Calculated properties

According to DFT-LDA, Cd_Al in Sc2InAlN4 (Pmm2) (1 in 4) (remark: doubtful) has a net spin magnetisation per cell of 0.403 μB and a largest on-site spin moment of 0.076 μB. According to r2SCAN meta-GGA, Ge_i^0 in lonsdaleite Ge (48-atom cell) (remark: doubtful) has a net spin magnetisation per cell of 0.318 μB and a largest on-site spin moment of 0.050 μB. At the AM05 level, Mn substituting for Zn (site 1 of 2) in MgZn3O4 (Amm2) (1 in 12) shows a net spin magnetisation per cell of 5 μB and a largest on-site spin moment of 4.484 μB. At the r2SCAN meta-GGA level, V_Mg^0 in MgZnO2 (C2/m) (48-atom cell) (remark: doubtful) shows a net spin magnetisation per cell of 2 μB. According to DFT-LDA, V_Cd^0 in a sheet of CdNiTiTe4 (28-atom cell) (remark: doubtful) has a net spin magnetisation per cell of 0.040 μB. At the GGA-PBEsol level, Br_S in Be4Se3S (P-43m) (1 in 4) (remark: doubtful) shows a net spin magnetisation per cell of 0.105 μB and a largest on-site spin moment of 0.002 μB. At the DFT-LDA level, Cu_Mg (4-fold site) in inverse spinel Mg2SnO4 (Imma) (1 in 8) shows a net spin magnetisation per cell of 1 μB and a largest on-site spin moment of 0.608 μB. According to DFT-LDA, Ge_Al (site 4 of 4) in Al4TeSe2S (P3m1) (under +0.75% of biaxial strain in the (0001) plane (on the ordered crystal's own axes), 1 in 16) (remark: doubtful: the moment doesn't fit the electron count, so bands are partly filled on this k-mesh) has a net spin magnetisation per cell of 0.723 μB and a largest on-site spin moment of 0.183 μB. At the r2SCAN meta-GGA level, a neutral N interstitial in Al3GaN4 (Pm-3m) (32-atom cell) shows a net spin magnetisation per cell of 1 μB and a largest on-site spin moment of 0.130 μB. According to r2SCAN meta-GGA, V_Ga^0 in InGaN2 (P-4m2) (under -0.5% of biaxial strain in the (001) plane (on the ordered crystal's own axes), 32-atom cell) has a net spin magnetisation per cell of 3 μB and a largest on-site spin moment of 0.493 μB. According to optB86b-vdW, Hg_Al (site 1 of 2) in Sc3GaAl2N6 (P1) (1 in 4) (remark: doubtful: the moment doesn't fit the electron count, so bands are partly filled on this k-mesh) has a net spin magnetisation per cell of 0.873 μB and a largest on-site spin moment of 0.228 μB. At the GGA-PBE level, P_C (next to 1 Si and 3 Ti) in TiSiC2 (P63mc) (1 in 16) shows a net spin magnetisation per cell of 0.985 μB and a largest on-site spin moment of 0.151 μB. According to rev-vdW-DF2, V_Cd^0 in PbCdBr4 (P2/m) (24-atom cell) (remark: doubtful: the moment doesn't fit the electron count, so bands are partly filled on this k-mesh) has a net spin magnetisation per cell of 1.028 μB and a largest on-site spin moment of 0.061 μB. At the PBE+D3(BJ) level, Sb_Se (site 2 of 2) in KRb3Se2Br6Cl6 (R3m) (1 in 4) (remark: doubtful: the moment doesn't fit the electron count, so bands are partly filled on this k-mesh) shows a net spin magnetisation per cell of 0.556 μB and a largest on-site spin moment of 0.103 μB. At the PBE+D3(BJ) level, Cl_Se (site 1 of 4) in In3GaSe4 (P3m1) (1 in 16) (remark: doubtful: the moment doesn't fit the electron count, so bands are partly filled on this k-mesh) shows a net spin magnetisation per cell of 0.556 μB and a largest on-site spin moment of 0.052 μB. According to GGA-PBEsol, F_i^0 in zinc-blende SiC (54-atom cell) (remark: doubtful) has a net spin magnetisation per cell of 0.001 μB and a largest on-site spin moment of 0.000 μB.